Computed values

When the reaction CCHCCHC* → CCHC* + CHC* on Ru(0001) precovered with 9.8 O per nm² (1.02 nm² cell) is calculated with r2SCAN+rVV10//rev-vdW-DF2 (remark: the same calculation in rev-vdW-DF2 missed its lab check on clean surfaces' barriers; the layer rearranges into a higher form than its reference, and a lower one may exist; no saddle was found on the path), the proposed-path barrier height above the adsorbed initial state is 1.68 eV, the peak energy of the proposed pathway relative to the adsorbed products at infinite separation is 1.12 eV and the ΔE_max of the proposed path (covered − clean surface, gas-phase reference) is 2.42 eV.
We ran r2SCAN+rVV10//rev-vdW-DF2 on the reaction MoO2(acac)2* → MoO2(acac)* + acac* on Mo(111) (acac: acetylacetonate) (remark: the same calculation in rev-vdW-DF2 missed its lab check; no saddle, as the path falls straight to the products) and found that its proposed-path barrier height above the adsorbed initial state is 0.08 eV and its barrier along the proposed path, relative to the gas-phase reactant is -7.66 eV.